In₂Ga₃P₂As₃ (space group Imm2), +2% biaxial strain in the (001) plane, other dimensions held
functional: PET-MAD-S 1.6 (machine-learned potential)
remark: without LO-TO splitting
highest zone-center phonon frequency: 332 cm⁻¹

Cs₂RbKS₂ (space group P-4m2)
functional: SCAN+rVV10
volume: 40.3 Å³ per atom